Simulation summary

hexagonal OsB2 (P63/mmc, #194) by DFT-r2SCAN → absorptive part ε2 of the interband dielectric function averaged from 800 to 2500 nm 25
BaYCo4P4 (P4/mmm) by DFT-r2SCAN → absorptive part ε2 of the interband dielectric function averaged from 800 to 2500 nm 26
tetragonal Hf2Zr2O (P4/mmm, #123) by DFT-r2SCAN → absorptive part ε2 of the interband dielectric function averaged from 800 to 2500 nm 30
monoclinic AuS (C2/c, #15) by DFT-r2SCAN → absorptive part ε2 of the interband dielectric function averaged from 800 to 2500 nm 11
hexagonal RhNb3Te6 (P6322, #182) by DFT-r2SCAN → absorptive part ε2 of the interband dielectric function averaged from 800 to 2500 nm 19
tetragonal Rh4PdPt5 (P4/mmm, #123) by DFT-r2SCAN → absorptive part ε2 of the interband dielectric function averaged from 800 to 2500 nm 80
tetragonal Pd15AgSn4 (P4/mmm, #123) by DFT-r2SCAN → absorptive part ε2 of the interband dielectric function averaged from 800 to 2500 nm 53
tetragonal Cr2MnZn (P4mm, #99) by DFT-r2SCAN → absorptive part ε2 of the interband dielectric function averaged from 800 to 2500 nm 14
tetragonal Li3Ba2CdBi4 (P-4m2, #115) by r2SCAN+rVV10 → absorptive part ε2 of the interband dielectric function averaged from 800 to 2500 nm 2.3
TiNbMn4 (R3m) by DFT-r2SCAN → absorptive part ε2 of the interband dielectric function averaged from 800 to 2500 nm 41
Y4SbAsS2 (P2/m) by DFT-r2SCAN → absorptive part ε2 of the interband dielectric function averaged from 800 to 2500 nm 7.7
tetragonal MgPt5Au2 (I4/mmm, #139) by DFT-r2SCAN → absorptive part ε2 of the interband dielectric function averaged from 800 to 2500 nm 67
hexagonal La3PtAl3Ge2 (P-62m, #189) by DFT-r2SCAN → absorptive part ε2 of the interband dielectric function averaged from 800 to 2500 nm 19
Zr3AlC2 MAX phase by DFT-r2SCAN → absorptive part ε2 of the interband dielectric function averaged from 800 to 2500 nm 24
tetragonal Ti5GaSb2 (I4/mcm, #140) by DFT-r2SCAN → absorptive part ε2 of the interband dielectric function averaged from 800 to 2500 nm 36
monoclinic Rh3IrGe4 (Pm, #6) by DFT-r2SCAN → absorptive part ε2 of the interband dielectric function averaged from 800 to 2500 nm 11
hexagonal La5Sb3Br (P63/mcm, #193) by r2SCAN+rVV10 → absorptive part ε2 of the interband dielectric function averaged from 800 to 2500 nm 23
Ti8ON7 (Fm-3m) by DFT-r2SCAN → absorptive part ε2 of the interband dielectric function averaged from 800 to 2500 nm 53
monoclinic WN (Cm, #8) by DFT-r2SCAN → absorptive part ε2 of the interband dielectric function averaged from 800 to 2500 nm 14
tetragonal InNb4O5F (P4/mmm, #123) by DFT-r2SCAN → absorptive part ε2 of the interband dielectric function averaged from 800 to 2500 nm 4.2
tetragonal CaMgIrGe2 (I-4m2, #119) by DFT-r2SCAN → absorptive part ε2 of the interband dielectric function averaged from 800 to 2500 nm 30
Zr2Pt9Sb (P4/mmm) by DFT-r2SCAN → absorptive part ε2 of the interband dielectric function averaged from 800 to 2500 nm 26
monoclinic Sc3Zn2Al2 (C2/m, #12) by DFT-r2SCAN → absorptive part ε2 of the interband dielectric function averaged from 800 to 2500 nm 36
tetragonal Ru2ZrGa (P4/mmm, #123) by DFT-r2SCAN → absorptive part ε2 of the interband dielectric function averaged from 800 to 2500 nm 15
cubic MgPdAuGa (F-43m, #216) by DFT-r2SCAN → absorptive part ε2 of the interband dielectric function averaged from 800 to 2500 nm 16
hexagonal Y3PdGa5 (P-62m, #189) by DFT-r2SCAN → absorptive part ε2 of the interband dielectric function averaged from 800 to 2500 nm 24
MgPd6Pt (P4/mmm) by DFT-r2SCAN → absorptive part ε2 of the interband dielectric function averaged from 800 to 2500 nm 51
Ti4InAlN2 (P-6m2) by DFT-r2SCAN → absorptive part ε2 of the interband dielectric function averaged from 800 to 2500 nm 28
monoclinic RhTe (P21/c, #14) by DFT-r2SCAN → absorptive part ε2 of the interband dielectric function averaged from 800 to 2500 nm 29
orthorhombic SrLaAgSi3 (Fmmm, #69) by DFT-r2SCAN → absorptive part ε2 of the interband dielectric function averaged from 800 to 2500 nm 16
tetragonal SrMg2AuSn (I4mm, #107) by DFT-r2SCAN → absorptive part ε2 of the interband dielectric function averaged from 800 to 2500 nm 15
Pd5Ag2Au5 (C2/m) by DFT-r2SCAN → absorptive part ε2 of the interband dielectric function averaged from 800 to 2500 nm 24